Computed values

compound; symmetry; system; theory; remark; result
WC-type molybdenum phosphide; -; (11-20) facet, 4.8 Å thick layer; rev-vdW-DF2; doubtful; DOS within ~0.2 eV of EF 0.400 states/eV per atom
Sn3SiO8; C2/m; -; r2SCAN+D3(BJ); -; computed energy band gap 2.2 eV
lithium magnesium nitride (LiMgN); -; (101)-oriented film, around 12 angstroms thick, outermost lithium swapped out for silver; DFT (PBE); -; ionization potential 3.1 eV
SnSi2CGe2; Imm2; (1 0 0) facet, 3.8 Å thick layer; DFT (LDA); -; "mean distance to the closest neighbouring atom 2.027 Å; slab thickness between the outermost nuclei 2.974 Å; closest atom–atom distance 1.795 Å"
Ge3Si; R-3m; -; rev-vdW-DF2; -; computed E_gap (HOMO-LUMO) 0.159 eV
delafossite silver gallium oxide; R-3m; S substituting for O, site fraction 1/14; DFT (r2SCAN); -; "lattice constant a 3.026 Å; lattice parameter c 18.96 Å; doped-site bond distance d_avg, averaged over the 4 nearest neighbours 2.285 Å; change in average atomic volume 4.165 %"
ZrTa2C3; P-3m1; (10-10) facet, 8.3 Å thick layer; SCAN; doubtful: it includes the strain energy of another functional's geometry; surface energy γ 3.7 J m⁻²
HgZn3S2Se2; Amm2; Sb substituting for S (next to 4 Zn), doped with 25% antimony; DFT (PBEsol); -; "lattice constant a 4.070 Å; lattice parameter b 8.088 Å; lattice parameter c 11.25 Å; doped-site bond distance d_avg, averaged over the 4 nearest neighbours 2.554 Å; change in average atomic volume 4.341 %"
magnesium silicon nitride (MgSiN2); -; (110)-oriented film, thickness t ≈ 10 Å (ordered-cell indices), Be substitution at the outermost Mg sites; HSE06@PBE; -; electron affinity (EA) 3.0 eV
α-AuTi3; Pm-3m; (1 1 1) facet, 13.9 Å thick layer; DFT (PBEsol); -; "mean distance to the closest neighbouring atom 2.818 Å; slab thickness between the outermost nuclei 11.57 Å; closest atom–atom distance 2.805 Å"
HgZnS2; R3m; (11-20) facet, 5.9 Å thick layer; DFT (PBEsol); -; electron affinity (EA) 4.3 eV
Al2InGaSe4; -; atomically thin sheet; PBE+D3(BJ); -; conduction-band effective mass 0.47 m₀
boron phosphide (BP); -; atomically thin sheet; revPBE+D3(BJ); -; in-plane ⟨Y2D⟩ 136.9 N/m
β-silicon nitride; P6_3/m; C substituting for N (site 1 of 2), site fraction 1/16; DFT (PBE); -; max. atomic spin moment ms 0.230 μ_B
tetragonal lanthanum dicarbide; -; (1 0 0) facet, 9.7 Å thick layer; DFT (PBE); -; work function 2.7 eV
C54 TiSi2; Fddd; (010) surface, 6.2 Å film; DFT (LDA); -; surface energy γ 2.2 J m⁻²
CsRbAgSbCl6; F-43m; As substituting for Sb, 1 in 4; DFT (r2SCAN); -; substitutional energy 0.9 eV
NaSbSeTe; Pmn2_1; atomically thin sheet, 2L; hybrid DFT (HSE06); doubtful: the gap is so narrow that the bands may be crossed or inverted; computed lowest direct bandgap 0.131 eV
ScCoSn; Fmmm; (1 1 0) facet, 6.8 Å thick layer; DFT (PBEsol); -; DOS within ~0.2 eV of EF 0.866 states/eV per atom
calcite-type InBO3; R-3c; neutral O vacancy, 40-atom cell, from the pure elements; DFT (r2SCAN); -; ΔEf 5.9 eV
Hf2ZrCN2; P-3m1; neutral Zr vacancy, 24-atom simulation cell, with respect to the elemental phases; LAK; doubtful: it includes the strain energy of another functional's geometry; ΔEf 1.9 eV
SiSn; Imm2; (010) surface, 11.1 Å film, hydrogen-capped; DFT (PBE); -; electron affinity (EA) 3.9 eV
WCr3O8; Cmmm; neutral Cr vacancy (site 1 of 2), 24-atom supercell; DFT (PBEsol); -; "DOS within ~0.4 eV of EF 0.305 states/eV per atom; net spin magnetic moment per cell 10 μ_B; max. atomic spin moment ms 2.266 μ_B"
LiScS2; P-6m2; (11-20) surface, 13.0 Å film; DFT (PBEsol); -; computed lowest direct bandgap 1.383 eV